When (Sb, Li) co-doped rutile TiO₂ with 3 Sb and 1 Li on Ti sites in 16 formula units (lowest arrangement found, stress-free, space group C2) is calculated with GGA-PBEsol (remark: not checked against measurements; the rutile cell can't hold a distortion that may lower it; its symmetry isn't settled; a negative frequency is imaginary), the lowest zone-center optical phonon (48-atom cell, no LO-TO splitting) is -15 cm-1 and the highest zone-center optical phonon (48-atom cell, no LO-TO splitting) is 826 cm-1.